{"formula": "aluminum (Al)", "sg": "Fm-3m, cubic", "case": "stretched along [100] with all other stress components relaxed to a constant 8 GPa hydrostatic pressure, stress and strain in excess of their hydrostatic values", "xc": "RPBE", "remark": "past the first instability in r2SCAN", "tensile stress (true) at 17.5% extension [GPa]": 13.7, "tensile stress (true) at 20% extension [GPa]": 15.1, "tensile stress (true) at 22.5% extension [GPa]": 16.3, "tensile stress (true) at 25% extension [GPa]": 17.3, "tensile stress (true) at 27.5% extension [GPa]": 18.1, "tensile stress (true) at 30% extension [GPa]": 18.7}
{"formula": "silica (SiO₂)", "sg": "P3₁21, trigonal", "case": "α-quartz structure, uniaxial tension along [2-1-10], all other stress components relaxed", "xc": "RPBE", "remark": "past the peak, where the crystal may have given way", "tensile stress (true) at 30.6% extension [GPa]": 36.1}
{"formula": "silicon (Si)", "sg": "Fd-3m, cubic", "case": "ordered alloy with bismuth at a site fraction x = 1/16 on the silicon sublattice, electrically neutral F-43m cell of Si₁₅Bi, tensile test along [111], fully relaxed apart from the imposed strain", "xc": "RPBE", "tensile stress (true) at 1% extension [GPa]": 1.19, "tensile stress (true) at 2.5% extension [GPa]": 3.00, "tensile stress (true) at 5% extension [GPa]": 6.12, "tensile stress (true) at 7.5% extension [GPa]": 9.01, "tensile stress (true) at 10% extension [GPa]": 11.3, "tensile stress (true) at 12.5% extension [GPa]": 12.7}
{"formula": "CoSi2", "sg": "Fm-3m", "case": "fluorite-type structure, in uniaxial strain normal to (100), lateral lattice held", "xc": "RPBE", "tensile stress (true) at 1.2% extension [GPa]": 2.61, "tensile stress (true) at 3% extension [GPa]": 6.09, "tensile stress (true) at 6% extension [GPa]": 11.0, "tensile stress (true) at 9% extension [GPa]": 14.9, "tensile stress (true) at 12% extension [GPa]": 18.0, "tensile stress (true) at 15% extension [GPa]": 20.5}
{"formula": "tantalum (Ta)", "sg": "Im-3m, cubic", "case": "stretched along [111] with all other stress components relaxed to a constant 4 GPa hydrostatic pressure, stress and strain in excess of their hydrostatic values", "xc": "RPBE", "remark": "past the first instability in r2SCAN", "tensile stress (true) at 22.5% extension [GPa]": 23.9, "tensile stress (true) at 25% extension [GPa]": 25.6, "tensile stress (true) at 27.5% extension [GPa]": 27.1, "tensile stress (true) at 30% extension [GPa]": 28.3, "tensile stress (true) at 32.5% extension [GPa]": 29.0, "tensile stress (true) at 35% extension [GPa]": 29.3}
{"formula": "InP", "sg": "F-43m", "case": "under a constant hydrostatic pressure of 8 GPa, in tension along [100], other stresses relaxed, stress and strain counted from the hydrostatic state", "xc": "RPBE", "tensile stress (true) at 15% extension [GPa]": 10.8, "tensile stress (true) at 17.5% extension [GPa]": 13.0}
{"formula": "gold (Au)", "sg": "Fm-3m, cubic", "case": "tensile loading in the [110] direction, uniaxial stress state", "xc": "DFT (PBEsol)", "remark": "so low a stress is rough, and there may be a later peak", "tensile stress (true) at 1% extension [GPa]": 0.60, "tensile stress (true) at 2.5% extension [GPa]": 1.15, "tensile stress (true) at 3.8% extension [GPa]": 1.32, "tensile stress (true) at 4.4% extension [GPa]": 1.35, "tensile stress (true) at 5% extension [GPa]": 1.36, "tensile stress (true) at 6.2% extension [GPa]": 1.34}
{"formula": "ruthenium aluminide (RuAl)", "sg": "Pm-3m, cubic", "case": "tensile loading in the [221] direction, uniaxial stress state", "xc": "DFT (PBEsol)", "tensile stress (true) at 1% extension [GPa]": 3.08, "tensile stress (true) at 2.5% extension [GPa]": 7.30, "tensile stress (true) at 5% extension [GPa]": 13.3, "tensile stress (true) at 7.5% extension [GPa]": 18.0, "tensile stress (true) at 10% extension [GPa]": 21.6, "tensile stress (true) at 12.5% extension [GPa]": 24.1}
{"formula": "tantalum nitride (TaN)", "sg": "P-6m2, hexagonal", "case": "WC-type crystal, [0001] tensile test, cell otherwise free to relax", "xc": "RPBE", "tensile stress (true) at 1% extension [GPa]": 7.12, "tensile stress (true) at 2.5% extension [GPa]": 17.2, "tensile stress (true) at 5% extension [GPa]": 32.4, "tensile stress (true) at 7.5% extension [GPa]": 45.9, "tensile stress (true) at 10% extension [GPa]": 57.9, "tensile stress (true) at 12.5% extension [GPa]": 68.4}
{"formula": "tantalum trialuminide (TaAl₃)", "sg": "I4/mmm, tetragonal", "case": "D022 structure, in tension along [001], other stresses relaxed", "xc": "DFT (r2SCAN)", "remark": "past the first instability in r2SCAN", "tensile stress (true) at 17.5% extension [GPa]": 31.0, "tensile stress (true) at 20% extension [GPa]": 32.3, "tensile stress (true) at 22.5% extension [GPa]": 33.1, "tensile stress (true) at 25% extension [GPa]": 33.3, "tensile stress (true) at 27.5% extension [GPa]": 33.0, "tensile stress (true) at 30% extension [GPa]": 32.3}
{"formula": "iron (Fe)", "sg": "Im-3m, cubic", "case": "tensile loading in the [111] direction, uniaxial stress state", "xc": "RPBE", "remark": "functionals differ widely for this metal", "tensile stress (true) at 1% extension [GPa]": 1.96, "tensile stress (true) at 2.5% extension [GPa]": 4.02, "tensile stress (true) at 5% extension [GPa]": 6.97, "tensile stress (true) at 7.5% extension [GPa]": 10.3, "tensile stress (true) at 10% extension [GPa]": 13.8, "tensile stress (true) at 12.5% extension [GPa]": 16.9}
{"formula": "copper (Cu)", "sg": "Fm-3m, cubic", "case": "tensile loading in the [111] direction, uniaxial stress state", "xc": "DFT (PBEsol)", "tensile stress (true) at 1% extension [GPa]": 2.32, "tensile stress (true) at 2.5% extension [GPa]": 5.58, "tensile stress (true) at 5% extension [GPa]": 10.5, "tensile stress (true) at 7.5% extension [GPa]": 14.7, "tensile stress (true) at 10% extension [GPa]": 18.1}